Computed values

HSE06 predicts that V_Al defect in the interface region of Al2O3 on Al0.25Ga0.75N(0001) (0.8 Å inside Al0.25Ga0.75N from its Ga-polar (0001) interface with Al2O3 (interface 1), bonded to 3 N and 1 O) (remark: one site in one model; a metastable level; a broken-symmetry spin state; this method missed its lab check) has a vertical level above valence band of Al0.25Ga0.75N (charge 0 to -1) of 1.82 eV, a relaxation energy after the vertical transition (charge 0 to -1) of 0.68 eV, a vertical level above valence band of Al0.25Ga0.75N (charge -1 to 0) of 0.37 eV, a relaxation energy after the vertical transition (charge -1 to 0) of 0.77 eV and a mass-weighted displacement ΔQ between the charge states (0/-1) of 2.3 amu^½ Å.